DFT results

With r²SCAN, we obtain for Ta5W6Mo (No. 71) a volume of 16.6 Å³ per atom. With TM, we obtain for CsKLaBiSe4 (No. 10) a volume of 33.1 Å³ per atom.